First-principles data

We ran r²SCAN on ZrAgCuSn (F4̄3m) (on the lattice of ZrRhCuSn) and found that its density of states within about 0.2 eV of the Fermi level is 0.416 states/eV per atom and its mean Fermi velocity is 4.939 10⁵ m/s.

We ran LDA on L21 FeCo₂Ge (+1.6% uniaxial strain along [111], other dimensions held) and found that its density of states within about 0.2 eV of the Fermi level is 1.373 states/eV per atom, its mean Fermi velocity is 1.883 10⁵ m/s, its spin polarisation near the Fermi level is -69.78 % and its largest spin moment on one atom is 2.686 μB.

When La2C (P-3m1) (on the lattice of Y2C) is calculated with HSE, the density of states within about 0.2 eV of the Fermi level is 0.300 states/eV per atom and the mean Fermi velocity is 3.309 10⁵ m/s.

When NbMoSi₄ (C2/m) (at 3 GPa) is calculated with GGA-PBEsol, the density of states within about 0.2 eV of the Fermi level is 0.276 states/eV per atom.

We ran r²SCAN on Lu₂Ru₃Pt (R3̄m) (on the lattice of La2Ru3Pt) and found that its density of states within about 0.2 eV of the Fermi level is 0.734 states/eV per atom.

We ran HSE on Zr₂Se (P6₃/mmc) (+1.5% biaxial strain in the (11-20) plane, other dimensions held) and found that its density of states within about 0.2 eV of the Fermi level is 0.432 states/eV per atom, its energy relative to the unstrained cell is 8.397 meV/atom and its mean in-plane stress, positive in tension is 4.081 GPa.

When HfNbW₂C₄ (Pmm2) is calculated with rev-vdW-DF2, the density of states within about 0.2 eV of the Fermi level is 0.391 states/eV per atom.

We ran GGA-PBEsol on Sc₂Ru₄BCSi₂ (Amm2) and found that its density of states within about 0.2 eV of the Fermi level is 0.362 states/eV per atom, its shear modulus (Hill average) is 61.05 GPa, its Young's modulus (Hill average) is 167.1 GPa, its Poisson's ratio (Hill average) is 0.368, its longitudinal speed of sound in a polycrystal is 6.347 km/s and its transverse speed of sound in a polycrystal is 2.896 km/s.

When Y₃NiLi₂Al₃ (P6̄2m) (on the lattice of Y3NiZn2Al3) is calculated with HSE (remark: doubtful: a missing or small moment may come from starting with too little spin, or none), the density of states within about 0.2 eV of the Fermi level is 0.703 states/eV per atom.

When LaAuGa2 (R-3m) (+3% biaxial strain in the (0001) plane, other dimensions held) is calculated with MS-PBEl, the density of states within about 0.2 eV of the Fermi level is 0.442 states/eV per atom, the mean Fermi velocity is 5.912 10⁵ m/s, the energy relative to the unstrained cell is 26.26 meV/atom and the mean in-plane stress, positive in tension is 6.012 GPa.

We ran TPSS on NbSnS₂Se₂ (P6̄m2) (at 0.5 GPa) and found that its density of states within about 0.2 eV of the Fermi level is 0.583 states/eV per atom.

When YRe₂Ga₂C (P4/mmm) (on the lattice of YMn2Ga2C) is calculated with WC, the density of states within about 0.2 eV of the Fermi level is 0.440 states/eV per atom.

When Ag₂Al₃ (P3̄m1) is calculated with PBEsol+SOC, the density of states within about 0.2 eV of the Fermi level is 0.315 states/eV per atom.

When TiTa₃ (P4/nmm) is calculated with WC, the density of states within about 0.2 eV of the Fermi level is 1.631 states/eV per atom.

When ZrNi2Sn (P63/mmc) is calculated with r²SCAN, the density of states within about 0.2 eV of the Fermi level is 0.654 states/eV per atom.

We ran TM on TaPt₂ (Immm) and found that its density of states within about 0.2 eV of the Fermi level is 0.512 states/eV per atom, its mean Fermi velocity is 6.162 10⁵ m/s, its Drude plasma energy (mean over directions) is 6.032 eV and its resistivity times mean free path, ρλ (mean over directions) is 9.314 10⁻¹⁶ Ω m².

We ran r²SCAN on Mn3CoNi2 (Pmmm) (remark: not the ground state) and found that its density of states within about 0.2 eV of the Fermi level is 0.537 states/eV per atom, its spin polarisation near the Fermi level is -44.68 % and its largest spin moment on one atom is 3.520 μB.

When AgCu₂InSe₄ (I4̄2m) is calculated with vdW-DF3-opt2, the density of states within about 0.2 eV of the Fermi level is 0.670 states/eV per atom.

When RbZnBi (P6̄m2) is calculated with GGA-PBEsol, the density of states within about 0.2 eV of the Fermi level is 0.059 states/eV per atom, the shear modulus (Hill average) is 14.25 GPa, the Young's modulus (Hill average) is 35.50 GPa, the elastic constant C11 is 64.58 GPa, the elastic constant C12 is 25.95 GPa and the elastic constant C13 is 5.08 GPa.

When NbRuCu (P6₃/mmc) is calculated with WC, the density of states within about 0.2 eV of the Fermi level is 0.702 states/eV per atom.

When 1T-titanium ditelluride (P3̄m1) (+1% uniaxial strain along [1-100]) is calculated with SCAN+rVV10, the density of states within about 0.2 eV of the Fermi level is 0.434 states/eV per atom, the mean Fermi velocity is 4.025 10⁵ m/s, the energy relative to the unstrained cell is 0.306 meV/atom and the uniaxial stress, positive in tension is 0.606 GPa.

When blue gold (AuIn₂) (+1.5% uniaxial strain along [110]) is calculated with GGA-PBEsol, the density of states within about 0.2 eV of the Fermi level is 0.345 states/eV per atom, the mean Fermi velocity is 11.52 10⁵ m/s, the energy relative to the unstrained cell is 0.307 meV/atom and the uniaxial stress, positive in tension is 0.623 GPa.

When Ca₂CuO₄ (I4/mmm) (on the lattice of Sr2CuO4) is calculated with HSE, the density of states within about 0.2 eV of the Fermi level is 0.100 states/eV per atom.

When Zr₄AgGa (I422) (-2.4% uniaxial strain along [100]) is calculated with HSE, the density of states within about 0.2 eV of the Fermi level is 0.836 states/eV per atom.